{"formula": "Si", "sg": "Fd-3m", "case": "Sb on Si's site at the 90° Shockley partial, Burgers vector 1/6⟨112⟩, line along ⟨110⟩, glide plane (111), core structure: glide set, with the single-period reconstruction, one defect per 15.4 Å of line", "xc": "r²SCAN", "remark": "this method missed its lab check", "binding energy to the dislocation (positive = attractive) at a Fermi level 0.08 eV above the VBM [eV]": 0.30, "binding energy to the dislocation (positive = attractive) at a Fermi level 0.59 eV above the VBM [eV]": 0.36}